First-principles data

Task: estimate the r²SCAN+rVV10 result for Mn4CsAsTe3 [Amm2, No. 38].
Answer: maximum on-site magnetic moment 4.04 μ_B, μ_0M_s 0.00 T and FM stabilisation energy against the most favourable competing order -372 meV per magnetic atom

Task: estimate the r²SCAN+rVV10 result for LiPb3MnTa4S9 [R3m].
Answer: maximum on-site magnetic moment 3.84 μ_B, μ_0M_s 0.00 T, magnitude of the spin polarization at the Fermi level 0.00 % and FM stabilisation energy against the most favourable competing order -295.4 meV per magnetic atom

Q: What does DFT-PBEsol give for FeLaGeH [P4/nmm, No. 129]?
A: The maximum on-site magnetic moment is 1.35 μ_B, the μ_0M_s is 0.00 T, the magnitude of the spin polarization at the Fermi level is 0.00 % and the FM stabilisation energy against the most favourable competing order is -44 meV per magnetic atom.

Task: estimate the r²SCAN+U+rVV10 result for CoSbO3 [Pbcm, No. 57].
Answer: maximum on-site magnetic moment 2.59 μ_B, μ_0M_s 0.00 T and FM stabilisation energy against the most favourable competing order -12 meV per magnetic atom